DFT results

Formula & Space group & System & Theory & Remark & Result \\
\hline
Al$_{7}$InN$_{8}$ & Cm & molybdenum atom occupying an indium lattice site, ordered phase of the alloy & r2SCAN & the spin is unsure & Mo site-projected magnetic moment inside the PAW augmentation sphere, defect charge +1 1.60 μB; Mo site-projected magnetic moment inside the PAW augmentation sphere, defect charge 0 2.05 μB; Mo site-projected magnetic moment inside the PAW augmentation sphere, defect charge -1 2.58 μB \\
alpha-quartz germanium dioxide & - & interstitial molybdenum & r2SCAN & the spin is unsure; a lower state may be missing & Mo site-projected magnetic moment inside the PAW augmentation sphere, defect charge +1 0.83 μB; Mo site-projected magnetic moment inside the PAW augmentation sphere, defect charge 0 1.70 μB; Mo site-projected magnetic moment inside the PAW augmentation sphere, defect charge -1 0.89 μB; Mo site-projected magnetic moment inside the PAW augmentation sphere, defect charge -2 1.56 μB \\
bixbyite yttrium oxide & - & molybdenum atom occupying an yttrium lattice site, Wyckoff 8a site, 6-fold coordinated by O, mean neighbour distance 2.28 Å & r2SCAN & the spin is unsure & Mo site-projected magnetic moment inside the PAW augmentation sphere, defect charge +1 1.70 μB; Mo site-projected magnetic moment inside the PAW augmentation sphere, defect charge 0 2.54 μB; Mo site-projected magnetic moment inside the PAW augmentation sphere, defect charge -1 2.13 μB \\